Calculated properties

Task: estimate the r2SCAN result for O at a vacancy of Au near Au on Al's site in AuAl [P2₁/m, no. 11] (replacing one 2e Al atom whose nearest neighbor is Au at 2.61 Å, cell with β = 92°) (remark: not checked against measurements; may depend on the cell's size).
Answer: formation energy relative to that of interstitial O next to a vacancy of Al, vacancy on the 2e Al site whose nearest neighbor is Au at 2.61 Å -1.44 eV